Q: What does DFT-r2SCAN give for the (11-20) surface of PtAuBi2 (space group R-3m) (4.0 Å film)?
A: The density of states within about 0.2 eV of the Fermi level is 0.394 states/eV per atom.

Q: What does DFT-r2SCAN give for the (110) MgZrZn2 surface (space group P4/mmm) (t_film = 10.9 Å)?
A: The density of states within about 0.2 eV of the Fermi level is 0.660 states/eV per atom.

Q: What does r2SCAN+rVV10 give for the (110) Cr4Rh4Ni5 surface (space group I4/m) (t_film = 19.4 Å)?
A: The density of states within about 0.2 eV of the Fermi level is 1.025 states/eV per atom, the spin polarisation near the Fermi level is 36.88 % and the largest spin moment on one atom is 3.199 μB.

Q: What does HSE06+D3(BJ) give for a 2D slab of YGaI (space group P-3m1) (2 monolayers)?
A: The density of states within about 0.2 eV of the Fermi level is 0.149 states/eV per atom.

Q: What does DFT-PBEsol give for the (10-10) Ru3Co surface (space group P63/mmc) (t_film = 9.1 Å)?
A: The density of states within about 0.2 eV of the Fermi level is 1.460 states/eV per atom, the spin polarisation near the Fermi level is 0.08 % and the largest spin moment on one atom is 0.927 μB.

Task: estimate the vdW-DF3-opt2 result for a 2D slab of PdNb2S4Se2 (space group C2/m) (2 monolayers).
Answer: density of states within about 0.2 eV of the Fermi level 0.174 states/eV per atom

Task: estimate the DFT-HSE06 result for the (100) V3P surface (space group I-4) (t_film = 11.6 Å).
Answer: density of states within about 0.2 eV of the Fermi level 0.404 states/eV per atom

Q: What does DFT-PBEsol give for the (010) In3Al2P5 surface (space group C2/m) (t_film = 5.6 Å)?
A: The density of states within about 0.2 eV of the Fermi level is 0.477 states/eV per atom.

Task: estimate the r2SCAN+rVV10 result for the (11-20) SrIrZn2 surface (space group R-3m) (t_film = 10.7 Å).
Answer: density of states within about 0.2 eV of the Fermi level 0.530 states/eV per atom

Q: What does TM give for CoCuAl (space group P21/m)?
A: The density of states within about 0.2 eV of the Fermi level is 0.611 states/eV per atom, the spin polarisation near the Fermi level is -50.59 % and the largest spin moment on one atom is 1.557 μB.

Task: estimate the GAM result for the (100) Au6AgIn2 surface (space group P42/mnm) (t_film = 17.8 Å).
Answer: density of states within about 0.2 eV of the Fermi level 0.315 states/eV per atom

Q: What does TM give for the (111) Co surface (space group Fm-3m) (t_film = 6.0 Å)?
A: The density of states within about 0.2 eV of the Fermi level is 1.182 states/eV per atom, the spin polarisation near the Fermi level is -76.86 % and the largest spin moment on one atom is 1.815 μB.